Computed values

Compound & System & Method & Remark & Bader charge of the reacting Al atom at the transition state [e] & Bader charge of the reacting Br atom at the transition state [e] & Bader charge of the reacting O atom at the transition state [e] & Bader charge of the reacting H atom at the transition state [e] \\
\hline
(101) face of α-cristobalite (SiO2) bearing 4.9 single silanols (≡Si–OH) per square nanometre & reaction O-AlBr2* + H2O → O-AlBr(OH)* + HBr (co-reactant's ligand exchange; following O-H* + AlBr3 → O-AlBr2* + HBr; the grafted Al is bonded to one O and one OH of the surface), lateral cell size 1.63 nm² & r2SCAN+rVV10 & the saddle covers only part of the step; charges from the smooth valence density & 2.45 & -0.70 & -1.39 & 0.65 \\